First-principles data

Sn6AuPd8 (R-3), (10-11) facet, 12.4 Å slab by HSE → mean density of states in a window of roughly ±0.2 eV centred on EF 0.344 states/eV per atom
Bi5Sc10Sb3Te2 (Amm2) by r²SCAN → atomic volume 26 Å^3/atom
Ga2InTe2Se (Cm), nanosheet, 1L by rev-vdW-DF2 → formation energy per atom -0.3 eV/atom
InCa3N3 (P6_3/m), (0001) facet, 12.5 Å slab by DFT-LDA → VBM depth below vacuum 4.4 eV
6R-TaSe2, substitutional Te on the Se site (Te_{Se}) (site 1 of 4), substituted fraction x = 1/16 by optB88-vdW (remark: doubtful: the cells may differ in a second way, such as a distortion that only some of them made, so their differences needn't come from the stated change) → mean density of states in a window of roughly ±0.4 eV centred on EF 0.531 states/eV per atom
CaTeO4 (I4_1/a), neutral O vacancy defect (Vac_{O}), 24-atom supercell by r²SCAN → calculated widest band gap in the vicinity of the Fermi level 2.777 eV, calculated energy gap between occupied and unoccupied states 2.777 eV
SnInAu (F-43m), substitutional Ga on the In site (Ga_{In}), substituted fraction x = 1/8 by r²SCAN (remark: doubtful) → mean density of states in a window of roughly ±0.4 eV centred on EF 0.294 states/eV per atom
AlAg8 (I4/mmm), (100) facet, 8.5 Å slab by PET-OMAD-S (machine-learned potential) → E_surf 1.2 J/m^2
CdCu2SiSSe3 (Cm), substitutional Cl on the S site (Cl_{S}), substituted fraction x = 1/4 by GGA-PBEsol → energy of substitution 1.4 eV
Sc2Y3 (R-3m), (11-20) facet, 5.1 Å slab by r²SCAN → E_vac − EF 3.1 eV
ScTaFe4 (F-43m), Nb substituting for Ta, 1 in 4 by r²SCAN → mean density of states in a window of roughly ±0.4 eV centred on EF 0.558 states/eV per atom, electron spin polarization in an energy window around EF 6.29 %, M_tot per cell 28.9 μ_B, maximum site-projected spin moment 2.450 μ_B
TiHf4CN4 (I4/m), neutral N vacancy defect (Vac_{N}), 30-atom simulation cell, with respect to the elemental phases by r²SCAN (remark: doubtful) → ΔEf 3.6 eV